Computed values

## NiFe2 (I4/mmm, tetragonal), initial structure: Fmmm
WC results
formation enthalpy: -0.01 eV atom⁻¹

## InYN2 (P3m1, trigonal)
DFT (LDA) results
m_e*: 0.12 m0